First-principles data

Zr3Pd2Zn intermetallic (P4mm), Au dopant on a Pd site (Au_Pd) (13-fold site), 1/8 substitution by DFT (LDA) -> density of electronic states g(E) within roughly 0.4 eV on either side of the Fermi level 0.780 states/eV per atom
Na5Li3 (Im-3m) by DFT-PBEsol -> density of electronic states g(E) within roughly 0.4 eV on either side of the Fermi level 0.485 states/eV per atom
TlSe-type InGaSe2 (I4/mcm) by TM -> density of electronic states g(E) within roughly 0.4 eV on either side of the Fermi level 0.130 states/eV per atom
MgRh4Zn2In intermetallic (P4/mmm), neutral In-on-Zn antisite (In_Zn) (site 2 of 2), 32-atom simulation cell by BEEF-vdW -> density of electronic states g(E) within roughly 0.4 eV on either side of the Fermi level 0.538 states/eV per atom
BaMgAg (P4/nmm), neutral Ag vacancy, 24-atom cell by DFT (r2SCAN) -> density of electronic states g(E) within roughly 0.4 eV on either side of the Fermi level 0.745 states/eV per atom
PtPdSn4 intermetallic (P4/mmm), neutral Sn-on-Pt antisite (Sn_Pt), 24-atom simulation cell by DFT (r2SCAN) -> density of electronic states g(E) within roughly 0.4 eV on either side of the Fermi level 0.386 states/eV per atom
molybdenum chromium ruthenium nitride (Mo2CrRuN4) (P3m1), neutral vacancy on the Ru sublattice (V_Ru), 32-atom simulation cell by r2SCAN-L -> density of electronic states g(E) within roughly 0.4 eV on either side of the Fermi level 0.530 states/eV per atom
MnFe7Pd6Ni2 intermetallic (C2) by DFT-PBEsol -> density of electronic states g(E) within roughly 0.4 eV on either side of the Fermi level 0.828 states/eV per atom, spin polarization near the Fermi level -42.22 %, maximum local spin moment 3.304 μB
Sr2Cu3Al6 intermetallic (P31m), neutral vacancy on the Cu sublattice (V_Cu), 33-atom simulation cell by BEEF-vdW -> density of electronic states g(E) within roughly 0.4 eV on either side of the Fermi level 0.449 states/eV per atom
LaZn5Ga7 (C2), neutral O interstitial, 26-atom cell by DFT-PBEsol -> density of electronic states g(E) within roughly 0.4 eV on either side of the Fermi level 0.360 states/eV per atom
scandium palladium arsenide (ScPd4As2) (P4_2/mnm) by hybrid DFT (HSE06) -> density of electronic states g(E) within roughly 0.4 eV on either side of the Fermi level 0.404 states/eV per atom
ScHfRhZn intermetallic (P4mm), In dopant on a Zn site (In_Zn), 1/8 substitution by r2SCAN+SOC -> density of electronic states g(E) within roughly 0.4 eV on either side of the Fermi level 0.594 states/eV per atom
A15 Ta3Au, Ag dopant on an Au site (Ag_Au), 1/8 substitution by DFT (r2SCAN) -> density of electronic states g(E) within roughly 0.4 eV on either side of the Fermi level 1.071 states/eV per atom
Ti3Co2Cu3 intermetallic (P-62m), Au dopant on a Cu site (Au_Cu), 1/9 substitution by DFT (LDA) -> density of electronic states g(E) within roughly 0.4 eV on either side of the Fermi level 0.728 states/eV per atom
barium calcium rhodium germanide (BaCaRh2Ge2) (P4mm), Si dopant on a Ge site (Si_Ge) (site 2 of 2), 1/8 substitution by DFT (r2SCAN) -> density of electronic states g(E) within roughly 0.4 eV on either side of the Fermi level 0.481 states/eV per atom
CuAu11Si2 (Cm), close pair by hybrid DFT (HSE06) -> density of electronic states g(E) within roughly 0.4 eV on either side of the Fermi level 0.268 states/eV per atom
zirconium nickel silicide (ZrNi2Si2) (I4/mmm), Ga dopant on a Ni site (Ga_Ni), 1/10 substitution by DFT (r2SCAN) -> density of electronic states g(E) within roughly 0.4 eV on either side of the Fermi level 0.452 states/eV per atom
6R-TaS2 (R3m), Sb dopant on a S site (Sb_S) (site 1 of 4), 1/16 substitution by rVV10 (remark: doubtful: the cells may differ in a second way, such as a distortion that only some of them made, so their differences needn't come from the stated change) -> density of electronic states g(E) within roughly 0.4 eV on either side of the Fermi level 0.553 states/eV per atom
Fe5Ga3 (Cmmm), Co substituting for Fe (site 3 of 3), 1 in 20 by DFT-PBEsol -> density of electronic states g(E) within roughly 0.4 eV on either side of the Fermi level 0.921 states/eV per atom, spin polarization near the Fermi level -58.11 %, M_tot per cell 36.56 μB, maximum local spin moment 2.284 μB
Lu4Se3S (Pm-3m), neutral Lu vacancy (next to 6 Se), 32-atom cell by r2SCAN+D4 -> density of electronic states g(E) within roughly 0.4 eV on either side of the Fermi level 0.408 states/eV per atom
Pd6NiAg intermetallic (P4/mmm) by DFT (r2SCAN) -> density of electronic states g(E) within roughly 0.4 eV on either side of the Fermi level 1.045 states/eV per atom, spin polarization near the Fermi level -40.61 %, maximum local spin moment 1.056 μB
Co3Ni intermetallic (I4/mmm) by TASK -> density of electronic states g(E) within roughly 0.4 eV on either side of the Fermi level 0.821 states/eV per atom, spin polarization near the Fermi level -72.28 %, maximum local spin moment 1.942 μB
hafnium chromium silicide (HfCrSi) (Pnma), Ta dopant on a Hf site (Ta_Hf), 1/8 substitution by MS1 -> density of electronic states g(E) within roughly 0.4 eV on either side of the Fermi level 0.527 states/eV per atom
Sc4Ge2Sb (I-42d), Ga dopant on a Sb site (Ga_Sb), 1/4 substitution by DFT-PBEsol -> density of electronic states g(E) within roughly 0.4 eV on either side of the Fermi level 0.685 states/eV per atom
Ga3BN2As2 (P1) by DFT (r2SCAN) (remark: doubtful: the average over energy may be far from the value at the Fermi level itself, and can even change the other way) -> density of electronic states g(E) within roughly 0.4 eV on either side of the Fermi level 0.051 states/eV per atom
HfPd8Al2 intermetallic (Immm), neutral vacancy on the Al sublattice (V_Al), 33-atom simulation cell by r2SCAN+SOC -> density of electronic states g(E) within roughly 0.4 eV on either side of the Fermi level 0.354 states/eV per atom
La3Rh2CuIn3 intermetallic (P31m), neutral La-on-In antisite (La_In), 27-atom simulation cell by hybrid DFT (HSE06) -> density of electronic states g(E) within roughly 0.4 eV on either side of the Fermi level 0.507 states/eV per atom
TiRh3 intermetallic (Pm-3m), Lu dopant on a Ti site (Lu_Ti), 25% Lu doping by WC -> density of electronic states g(E) within roughly 0.4 eV on either side of the Fermi level 0.957 states/eV per atom
CuAl2-type FeGe2, Pb dopant on a Ge site (Pb_Ge), 1/16 substitution by r2SCAN+rVV10 -> density of electronic states g(E) within roughly 0.4 eV on either side of the Fermi level 0.412 states/eV per atom, spin polarization near the Fermi level -6.82 %, M_tot per cell 14.92 μB, maximum local spin moment 2.188 μB
Fe5Co3NiPd intermetallic (Cm) by DFT (r2SCAN) -> density of electronic states g(E) within roughly 0.4 eV on either side of the Fermi level 0.770 states/eV per atom, spin polarization near the Fermi level -65.55 %, maximum local spin moment 3.083 μB
In3Al2GaN5As (Cm) by BLYP -> density of electronic states g(E) within roughly 0.4 eV on either side of the Fermi level 0.082 states/eV per atom
indium telluride (In3Te4) (R-3m), Sc dopant on an In site (Sc_In) (site 1 of 2), 8.33% Sc doping by r2SCAN+rVV10 -> density of electronic states g(E) within roughly 0.4 eV on either side of the Fermi level 0.278 states/eV per atom